Calculated properties

| formula | symmetry | system | method | remark | result |
|---|---|---|---|---|---|
| AgIn₂AsSe₂(100) surface | I4̄m2 | 8.5 Å thick | GAM | - | vacuum work function 4.66 eV |
| Rh2CoAl4 | P4/mmm | - | MS2 | - | density of states N(E) averaged over approximately EF ± 0.4 eV 0.420 states/eV per atom |
| palladium germanide Pd₂Ge | I4/mmm | - | r²SCAN | - | cell length a 4.000 Å; unit-cell edge length c 6.163 Å |
| intermetallic Ca₂Au₃Bi | P6/mmm | substitutional Mg impurity at the Ca site (MgCa) (next to 8 Au, 4 Bi and 2 Ca), 12.5% Mg doping | r²SCAN | doubtful: the k-mesh, or the interpolation on it, may be too coarse | relative change in mean atomic volume -0.980 % |
| cesium barium cadmium telluride Cs₂BaCd₂Te₄ | C2/m | - | PBEsol+D3(BJ) | - | calculated bandgap 1.40 eV |
| Ca5Ge3 | I4/mcm | As substituting for Ge (9-fold site), 1 in 12 | GGA-PBEsol | - | density of states N(E) averaged over approximately EF ± 0.4 eV 0.381 states/eV per atom |
| HgZn₄S₃Te₂(010) surface | Cm | 6.1 Å thick | HSE | - | avg. NN distance rNN 2.385 Å; z_max − z_min of the slab's atomic positions 4.787 Å; minimum nearest-neighbour distance 2.263 Å |
| Ag4TeSeS6 | P1 | - | MS1 | doubtful | directional harmonic mean hole mass ⟨1/mh*⟩⁻¹ 1.143 m0 |
| aluminum selenide Al₅Se₈ | F4̄3m | (001) facet, 15.6 Å thick | HISS | - | density of states N(E) averaged over approximately EF ± 0.2 eV 0.244 states/eV per atom |
| yttrium manganese aluminum carbide YMn₂Al₂C | P4/mmm | neutral Mn vacancy (VMn), 24-atom host supercell, chemical potentials taken from the elemental phases | LDA | doubtful: it includes the strain energy of another functional's geometry | energy of formation 2.46 eV |
| intermetallic AgCu₂Zn₃(110) surface | P4/mmm | 4.0 Å thick | r2SCAN+SOC | doubtful | density of states N(E) averaged over approximately EF ± 0.2 eV 0.375 states/eV per atom |
| intermetallic SrLa₃MgIn₃ | R3m | - | r²SCAN | - | average volume per atom 31.9 Å³ per atom |
| K₄Ag₂SbBi | Amm2 | - | PET-OMAD-S (machine-learned potential) | - | G_Hill 10.03 GPa; Young's modulus (Voigt–Reuss–Hill average) 25.06 GPa; largest normal-mode wavenumber at the simulation cell's Brillouin-zone center 183.2 1/cm; Hill-averaged Poisson ratio 0.249; longitudinal wave speed cL in a polycrystal 2.636 km s⁻¹; speed of sound (shear waves, polycrystal) 1.524 km s⁻¹ |
| intermetallic Ta₂NbMo₅ | I4/mmm | - | SevenNet-l3i5 (machine-learned potential) | - | G_Hill 49.98 GPa; Young's modulus (Voigt–Reuss–Hill average) 140.3 GPa; C11 309.3 GPa; C12 218.4 GPa; C13 206.2 GPa; C33 312.0 GPa |
| tantalum niobium tungsten carbide Ta₂NbWC₃ | R3m | - | optPBE-vdW | - | density of states N(E) averaged over approximately EF ± 0.2 eV 0.358 states/eV per atom |
| intermetallic Sc₆Ni₃PtCu₆ | P6̄ | - | GGA-PBEsol | - | calculated bandgap 0.00 eV |
| NaBaAgSnSe₄ | I4̄ | - | N12-SX | - | calculated minimum direct band gap 2.120 eV |
| intermetallic MoPd₄(101̄1) surface | R3̄m | 9.5 Å thick | r²SCAN | - | surface formation energy 1.93 J/m2 |
| intermetallic Ti₅MnRh₄ | P4/mmm | - | HSE | - | density of states N(E) averaged over approximately EF ± 0.2 eV 0.410 states/eV per atom |
| Cs2HgSnTe4 | I-42m | (100) surface, 4.5 Å film | HSE | - | avg. NN distance rNN 3.049 Å; z_max − z_min of the slab's atomic positions 2.852 Å; minimum nearest-neighbour distance 2.772 Å |
| niobium palladium silicide Nb₂PdSi₂ | P4/mbm | substitutional Ti impurity at the Nb site (TiNb), 1-in-12 replacement | r²SCAN | - | density of states N(E) averaged over approximately EF ± 0.4 eV 0.525 states/eV per atom |
| magnesium tantalum nitride Mg₂TaN₃ | - | (100)-oriented slab, approximately 10 Å in thickness, {11-20}-oriented with respect to the parent hexagonal axes | TM | - | calculated bandgap 2.69 eV |
| GeBrAt | P3m1 | Te substituting for At, 1 in 9 | r2SCAN+rVV10 | - | cell length a 4.138 Å; unit-cell edge length c 6.649 Å; mean distance between the dopant and its 3 nearest neighbours 2.755 Å; relative change in mean atomic volume -2.220 % |
| intermetallic Ta₂W₃Mo₂ | C2/m | neutral Mo-on-W antisite (MoW) (8-fold site), 28-atom host supercell, chemical potentials taken from the elemental phases | r²SCAN | - | energy of formation -0.06 eV |